Crystal & Theory & Remark & Stretched W-I bond length in the TS geometry (bond breaking) [Å] & ν$_{imag}$ of the transition state (magnitude, slab frozen) [cm⁻¹] & Total net Bader charge of the adsorbed species in the TS geometry [e] & Zero-point energy contribution to the forward activation barrier [eV] \\
\hline
WO$_2$I$_2$_ads → WO$_2$I_ads + I_ads on silicon-terminated tetragonal WSi$_2$(112) & rev-vdW-DF2 & the saddle is mainly another motion than the bond's breaking & 3.01 & 74 & -2.67 & -0.01 \\